DFT results

Q: What does r²SCAN, calibrated give for Ba6IrAu (R3) (element: Ir)?
A: The isomer shift of ¹⁹³Ir is 3.22 mm/s.